First-principles data

crystal & space group & method & remark & result \\
\hline
MgZn2Se3 & Imm2 & DFT (PBEsol) & - & S-wave velocity of the polycrystalline material 2.208 km s⁻¹; Debye temperature from elastic constants 257.0 K \\
Ti3Mo5 & P-4m2 & DFT (PBEsol) & without LO-TO splitting & highest Γ-point phonon frequency 280 cm⁻¹ \\